Relaxed structures from a DFT study of these cases:
- rutile TiO2 with 1 Bi for Ti and 1 interstitial H in 16 formula units; lowest arrangement found, stress-free
- anatase TiO2 with 1 Bi for Ti and 1 interstitial H in 16 formula units; lowest arrangement found, stress-free

They can include metastable forms, forms that only their symmetry keeps from distorting, and reference structures, such as a clean host or a free molecule. Many lattices were held, and may come from another functional. Learned potentials proposed many of the starting structures, and made any amorphous part.

A crystal, started in the rutile structure (1 Bi, 1 H, 32 O and 15 Ti atoms), loosely relaxed in PBEsol with the lattice free:
49
Lattice="4.5756 4.6183 5.9864 4.5488 4.6401 -5.9829 -4.6868 4.7514 -6.0037" pbc="T T T"
O 0.857 8.533 -10.467
O -1.492 7.958 -9.044
O 1.179 10.71 -8.662
Ti -2.37 7.012 -7.557
Ti 2.121 7.179 -7.475
O 0.818 8.458 -7.468
Ti 2.296 11.502 -7.417
O -1.434 7.982 -6.261
O 1.34 6.129 -5.987
O 3.112 7.919 -5.977
O 3.092 12.556 -5.934
O 0.908 3.746 -4.495
O -0.834 5.463 -4.483
O 3.721 5.58 -4.495
Ti 2.087 7.064 -4.531
O 0.76 8.4 -4.481
O 5.305 8.599 -4.484
O 3.515 10.268 -4.519
Ti 4.308 9.433 -3.106
O -1.398 3.232 -3.003
Ti 0.047 4.57 -3.021
Ti 4.459 4.673 -3.038
O 1.367 6.091 -3.002
O 3.124 7.928 -2.987
O 5.84 10.812 -3.002
O -1.375 7.936 -2.723
H 6.398 9.122 -1.562
O 0.892 3.776 -1.485
O -0.93 5.536 -1.516
O 3.615 5.523 -1.496
Ti 2.131 7.098 -1.523
O 0.846 8.427 -1.486
O 5.613 8.514 -1.503
O 3.596 10.2 -1.477
O 1.294 1.349 -0.302
Ti -0.004 4.661 -0.055
Ti 4.456 4.706 -0.064
Ti 9.034 9.301 -0.079
O 1.316 6.151 0.006
O 3.196 7.859 -0.025
Ti 4.44 9.267 0.011
O 5.92 6.033 0.066
Bi 2.237 2.295 1.53
O 3.591 5.421 1.502
Ti 6.806 6.958 1.482
Ti 2.08 7.071 1.524
Ti 4.527 4.65 2.935
O 5.925 6.02 2.949
O 3.575 5.454 4.484

A crystal, started in the rutile structure (1 Bi, 1 H, 32 O and 15 Ti atoms), loosely relaxed in PBEsol with the lattice free:
49
Lattice="4.6766 4.6032 5.9689 4.6788 4.6228 -5.9857 -4.6766 4.623 -5.984" pbc="T T T"
O 0.891 8.268 -10.46
O 1.548 10.565 -8.995
Ti -2.137 6.896 -7.569
Ti 2.181 6.887 -7.501
O 0.888 8.279 -7.461
O 3.669 10.26 -7.129
O -3.242 5.978 -5.977
O 1.49 5.982 -5.96
O 3.249 7.828 -5.99
O 1.408 10.608 -5.944
Ti 4.643 9.362 -5.844
O -0.946 5.634 -4.834
O 0.941 3.655 -4.679
Ti 2.369 7.004 -4.563
O 3.864 5.546 -4.477
O 0.929 8.303 -4.48
O 5.583 8.298 -4.442
O 3.787 10.161 -4.416
Ti 4.703 4.678 -3.074
O -1.56 3.049 -2.997
O 3.204 3.273 -2.98
Bi -0.099 4.745 -2.993
O 1.663 6.075 -2.989
O -1.361 7.766 -2.973
O 3.279 7.882 -2.987
Ti 4.715 9.151 -2.999
O 1.442 10.646 -3.009
O 6.086 10.556 -2.99
Ti 7.048 6.986 -1.595
O 3.871 5.548 -1.515
Ti 2.367 6.985 -1.541
O 0.935 8.293 -1.488
O 5.596 8.273 -1.539
O 3.806 10.132 -1.549
O 0.811 3.442 -1.274
H 0.171 2.682 -1.222
O 3.2 3.256 -0.055
Ti 4.677 4.665 -0.064
O 1.467 5.928 -0.052
Ti -0.039 9.187 -0.082
Ti 4.674 9.169 -0.052
O 3.251 7.787 0.033
O 7.905 7.877 0.009
Ti 2.273 2.288 1.337
Ti 6.943 6.917 1.416
O 3.773 5.449 1.505
Ti 2.284 6.908 1.47
Ti 4.702 4.632 2.916
O 3.835 5.516 4.476

A crystal, started in the rutile structure (1 Bi, 1 H, 32 O and 15 Ti atoms), loosely relaxed in PBEsol with the lattice free:
49
Lattice="4.6453 4.5446 5.9876 4.638 4.5514 -5.9874 -4.7322 4.6379 -5.9929" pbc="T T T"
O 0.822 8.33 -10.456
Bi 2.007 6.751 -7.493
Ti -2.172 6.869 -7.495
O 0.677 8.48 -7.497
Ti 2.367 11.429 -7.494
O -3.187 5.987 -6.024
Ti 4.596 9.059 -5.961
O 3.146 7.813 -5.824
O 1.278 5.861 -5.586
O 0.805 3.618 -4.46
O -1 5.513 -4.471
O 3.779 5.513 -4.522
Ti -2.339 6.804 -4.549
O 5.446 8.169 -4.53
O 0.824 8.329 -4.538
O 3.641 10.066 -4.543
Ti 2.298 11.357 -4.452
Ti 2.348 6.828 -4.442
O 5.916 10.405 -3.414
O -1.492 3.267 -3.176
Ti 0.016 9.063 -3.088
O 3.207 3.236 -3.015
Ti -0.044 4.513 -2.97
Ti 4.608 4.704 -2.98
O 6.065 6.012 -2.986
Ti 4.629 9.008 -3.017
O 1.456 10.533 -2.983
O 1.361 5.931 -2.938
O 3.145 7.805 -2.946
H -0.05 1.915 -1.502
O 0.721 3.568 -1.503
O -1 5.499 -1.512
O 3.697 5.562 -1.504
Ti 2.175 6.841 -1.501
O 0.808 8.245 -1.51
O 5.553 8.34 -1.498
O 3.84 10.164 -1.514
O 1.362 5.931 -0.076
O 3.143 7.801 -0.066
O 3.209 3.233 0.007
Ti 4.609 4.702 -0.019
O 6.066 6.011 -0.023
O 7.893 7.785 -0.033
Ti 4.632 9.006 0.069
Ti 0.019 9.063 0.073
Ti 2.346 6.829 1.434
O 3.78 5.51 1.514
O 3.252 3.235 3.012
O 4.052 5.617 4.484

A crystal, started in the rutile structure (1 Bi, 1 H, 32 O and 15 Ti atoms), loosely relaxed in PBEsol with the lattice free:
49
Lattice="4.5533 4.6556 5.9788 4.5554 4.653 -5.9785 -4.6237 4.7239 -5.9768" pbc="T T T"
O 0.929 8.614 -10.461
O -1.409 7.921 -9.023
Ti 2.28 6.913 -7.53
O 0.853 8.432 -7.459
O -1.394 7.95 -6.17
Ti 0.063 4.725 -5.997
O 1.41 6.123 -5.961
O 3.186 7.928 -5.958
Ti 0.028 9.253 -6.042
Ti 4.444 9.442 -5.935
O 3.144 12.575 -5.923
O 0.958 3.762 -4.488
O -0.794 5.445 -4.48
O 3.73 5.611 -4.484
Bi -2.484 6.885 -4.484
Ti 2.328 7.08 -4.486
O 0.827 8.427 -4.482
O 5.48 8.724 -4.483
O 3.551 10.257 -4.477
O -1.355 3.23 -2.978
Ti 4.475 4.634 -2.964
O 1.408 6.125 -3.003
O 3.186 7.926 -3.002
Ti 4.455 9.425 -2.976
O 5.874 10.886 -3
Ti 0.055 4.727 -2.927
Ti 0.027 9.255 -2.923
O -1.396 7.95 -2.795
O 5.819 5.979 -2.605
Ti 2.237 2.394 -1.55
O 0.924 3.811 -1.49
O 3.581 5.507 -1.478
O -0.901 5.594 -1.513
O 0.851 8.434 -1.506
O 5.475 8.469 -1.506
O 3.655 10.247 -1.471
Ti 2.279 6.91 -1.444
Ti 6.794 7.045 -1.441
O 1.265 1.325 -0.386
O 1.317 6.234 0.015
O 3.2 7.884 -0.009
Ti 9.028 9.291 -0.028
O 5.869 6.059 0.069
H 2.592 4.878 1.495
O 3.438 5.413 1.494
Ti 6.716 6.985 1.495
Ti 2.243 7.263 1.492
O 5.868 6.06 2.918
O 3.58 5.509 4.467

A crystal, started in the rutile structure (1 Bi, 1 H, 32 O and 15 Ti atoms), relaxed in PBEsol with the lattice free:
49
Lattice="4.5606 4.6445 5.9761 4.5666 4.6392 -5.9766 -4.6451 4.7239 -5.972" pbc="T T T"
O 0.855 8.418 -10.455
O -1.434 7.81 -8.928
Ti -0.032 9.284 -8.923
O 1.298 10.733 -8.944
O 0.888 8.373 -7.457
Ti 2.213 7.027 -7.413
Ti -0.132 4.76 -5.96
O 1.311 6.077 -5.995
O -1.443 7.832 -5.964
O 3.182 7.865 -6.002
O 1.303 10.734 -5.958
Ti 4.539 4.668 -5.894
Ti -0.114 9.277 -5.88
O 3.076 12.514 -5.947
O 1.061 3.833 -4.456
Ti 2.167 7.075 -4.514
O 0.837 8.431 -4.455
O 5.491 8.372 -4.469
O 3.603 10.175 -4.459
H 1.845 4.443 -4.409
O 3.584 5.411 -4.43
O -0.992 5.576 -4.444
Ti 2.245 11.426 -4.449
O 3.265 7.922 -3.279
O 1.25 6.05 -3.206
O -1.372 3.235 -2.908
Ti -0.163 4.757 -2.899
Ti 4.59 9.281 -2.926
O 5.901 10.699 -2.919
Ti 2.241 2.403 -1.501
O 0.934 3.821 -1.467
O 3.75 5.318 -1.471
Bi 2.291 7.016 -1.469
O 5.385 8.343 -1.465
O 0.682 8.568 -1.465
O 3.548 10.094 -1.485
O -0.905 5.601 -1.447
Ti 6.823 7.019 -1.411
O 1.328 1.425 0.032
Ti 0.026 4.618 0.063
O 1.276 6.029 0.287
O 3.308 7.923 0.37
Ti 2.214 2.261 1.543
O 3.632 5.476 1.489
Ti 2.226 7 1.603
O 3.133 3.188 3.027
O 5.894 6.066 3.014
Ti 4.426 4.682 3.102
O 3.575 5.544 4.521

A crystal, started in the rutile structure (1 Bi, 1 H, 32 O and 15 Ti atoms), relaxed in r2SCAN+rVV10 with the lattice free:
49
Lattice="4.5576 4.6354 5.9959 4.5577 4.6364 -5.9968 -4.6346 4.7138 -5.9967" pbc="T T T"
O 0.847 8.414 -10.492
O -1.427 7.801 -8.959
Ti -0.014 9.248 -8.95
O 1.295 10.722 -8.971
O 0.892 8.367 -7.474
Ti 2.247 6.991 -7.441
Ti -0.131 4.759 -5.992
O 1.306 6.075 -6.014
O -1.437 7.818 -5.985
O 3.177 7.859 -6.02
O 1.297 10.719 -5.977
O 3.07 12.5 -5.973
Ti 4.519 4.642 -5.898
Ti -0.098 9.243 -5.934
O 1.054 3.829 -4.466
O -0.992 5.572 -4.459
Ti 2.183 7.054 -4.529
O 0.835 8.421 -4.462
O 5.488 8.373 -4.482
O 3.6 10.166 -4.477
Ti 2.24 11.411 -4.479
H 1.83 4.424 -4.417
O 3.574 5.424 -4.449
O 3.261 7.917 -3.29
O 1.25 6.048 -3.204
Ti 4.588 9.273 -2.957
O -1.37 3.233 -2.919
Ti -0.157 4.759 -2.915
O 5.885 10.697 -2.928
Ti 2.237 2.382 -1.515
O 0.935 3.817 -1.473
O 3.738 5.307 -1.473
O -0.906 5.594 -1.454
Bi 2.301 7.015 -1.474
O 5.37 8.335 -1.472
O 0.687 8.554 -1.47
O 3.533 10.082 -1.488
Ti 6.806 7.007 -1.433
O 1.321 1.428 0.036
Ti 0.036 4.617 0.049
O 1.277 6.026 0.274
O 3.311 7.914 0.374
Ti 2.207 2.25 1.529
O 3.619 5.471 1.502
Ti 2.273 6.946 1.604
O 3.129 3.184 3.044
O 5.885 6.06 3.022
Ti 4.44 4.646 3.097
O 3.569 5.536 4.528

A crystal, started in the rutile structure (1 Bi, 1 H, 32 O and 15 Ti atoms), relaxed in LDA with the lattice free:
49
Lattice="4.5129 4.6139 5.9308 4.5129 4.6157 -5.9322 -4.5785 4.6822 -5.9323" pbc="T T T"
O 0.85 8.375 -10.383
O -1.396 7.741 -8.865
Ti -0.012 9.182 -8.86
Ti 2.25 6.952 -7.363
O 0.894 8.331 -7.39
O 3.162 7.818 -5.951
Ti 4.462 4.617 -5.856
Ti -0.106 4.732 -5.927
O 1.286 6.058 -5.95
O -1.407 7.756 -5.917
Ti -0.085 9.182 -5.885
O 1.274 10.665 -5.914
O 3.054 12.422 -5.908
Ti 2.175 7.003 -4.482
O 1.083 3.84 -4.414
H 1.89 4.437 -4.374
O 3.488 5.373 -4.399
O -0.982 5.533 -4.407
Ti -2.391 6.917 -4.418
O 5.45 8.345 -4.434
O 0.832 8.38 -4.399
O 3.566 10.11 -4.428
Ti 2.22 11.363 -4.429
O 3.254 7.87 -3.271
O 1.231 6.037 -3.152
O -1.341 3.213 -2.882
Ti -0.131 4.73 -2.883
O 5.847 5.984 -2.94
O -1.478 7.84 -2.924
Ti 4.551 9.234 -2.929
O 5.822 10.657 -2.892
Ti 2.214 2.35 -1.491
O 0.934 3.799 -1.461
O 3.672 5.263 -1.458
Bi 2.308 7 -1.451
O 5.326 8.302 -1.45
O 0.69 8.507 -1.453
O 3.489 10.023 -1.475
O -0.907 5.556 -1.432
Ti 6.737 6.955 -1.422
O 1.288 1.424 0.033
Ti 0.04 4.6 0.045
O 1.264 6.011 0.265
O 3.307 7.871 0.392
O 3.569 5.436 1.484
Ti 2.251 6.915 1.594
Ti 4.399 4.61 3.03
O 5.809 6.037 2.991
O 3.522 5.498 4.48
